When GaAlAs2 (P-4m2) with Cd on 3.12% of the Al sites (3.4×10²⁰ cm⁻³) (ordered alloy, periodic array of neutral dopants, at the undoped r2SCAN lattice, no spin-orbit coupling) is calculated with DFT (r2SCAN) (remark: not checked against measurements), the shift on doping of the lowest level into which the valence band edge splits is -0.294 eV, the spectral weight of the lowest level into which the valence band edge splits is 15 %, the shift on doping of the second-lowest level into which the valence band edge splits is 0.096 eV and the spectral weight of the second-lowest level into which the valence band edge splits is 83 %.